* Si3GeSn2 [No. 119], P = 1 GPa: SevenNet-l3i5 (machine-learned potential) (remark: without LO-TO splitting) highest-frequency Γ mode without LO–TO splitting 333 cm⁻¹